Computed values

## In2O3(111) (bixbyite, Ia-3, fluorinated surface, 3.4 F/nm²), reaction In* + 3 F* + C2H6(g) → In vacancy + InF2(C2H5)(g) + HF(g) at a top In atom (originally bonded to 3 O and 3 F), 1.78 nm² cell
rev-vdW-DF2//r²SCAN+rVV10 results
remark: r2SCAN+rVV10 missed its lab check on which materials etch
total reaction energy per atom removed: 5.89 eV

## gas-phase dissociation SnH2(vinyl) → SnH(vinyl) + H
CCSD(T)//ωB97X-D3(BJ) results
remark: not checked against measurements
bond dissociation energy D_0: 1.91 eV